crystal  space group  system  functional  surface energy [J/m2]
tetragonal In<sub>6</sub>Ir<sub>4</sub>Sr(001)  I-42m  10.0 Å slab  PET-OMat-S (machine-learned potential)  1.13